Formula & Symmetry & Case & Functional & Result \\
\hline
scandium palladium oxide Sc$_{3}$PdO & #140 & - & r²SCAN & density of states within about 0.2 eV of the Fermi energy 0.828 states/eV per atom \\
Nb-Pd compound NbPd$_{2}$ & #139 & - & HSEsol & density of states within about 0.2 eV of the Fermi energy 0.400 states/eV per atom; mean Fermi velocity ⟨v$_{F}$⟩ 5.221 10⁵ m/s \\
NbAgCo4 & F-43m & - & HSE & density of states within about 0.2 eV of the Fermi energy 0.596 states/eV per atom; spin polarisation in the vicinity of the Fermi level -52.42 %; maximum local spin moment 2.025 μ_B \\
IrNi & R-3m & - & r²SCAN & density of states within about 0.2 eV of the Fermi energy 1.304 states/eV per atom; mean Fermi velocity ⟨v$_{F}$⟩ 4.007 10⁵ m/s; Drude ħω_p (rms average over x, y and z) 7.781 eV; ħω_p,ab 7.846 eV; c-axis Drude plasma frequency 7.649 eV; orientation-averaged ρλ product 4.309 10⁻¹⁶ Ω m² \\
titanium zinc nitride Ti$_{3}$ZnN & #221 & - & HSE & density of states within about 0.2 eV of the Fermi energy 0.452 states/eV per atom \\
Au-Cu-Ag compound Au$_{3}$CuAg$_{2}$ & #12 & +3% strain along [010], no Poisson relaxation & WC & density of states within about 0.2 eV of the Fermi energy 0.284 states/eV per atom \\
CoPdAg2In & P3m1 & - & WC & density of states within about 0.2 eV of the Fermi energy 0.941 states/eV per atom; spin polarisation in the vicinity of the Fermi level -58.32 %; maximum local spin moment 1.877 μ_B \\
BaCu2As2 & P4/nmm & on the lattice of BaCu2Sb2 & LDA (VWN) & density of states within about 0.2 eV of the Fermi energy 0.422 states/eV per atom \\
Mg3Zn2 & P-3m1 & - & SCAN & density of states within about 0.2 eV of the Fermi energy 0.215 states/eV per atom \\
ZrRhPdAu & Pmmm & - & GGA-PBEsol & density of states within about 0.2 eV of the Fermi energy 0.186 states/eV per atom; mean Fermi velocity ⟨v$_{F}$⟩ 3.706 10⁵ m/s \\
Si$_{3}$CSn$_{2}$ & #44 & (100) in-plane biaxial strain of +1.5%, no out-of-plane cell relaxation & mBEEF & density of states within about 0.2 eV of the Fermi energy 0.119 states/eV per atom \\
palladium boride PdB & #164 & - & MS0 & density of states within about 0.2 eV of the Fermi energy 0.094 states/eV per atom \\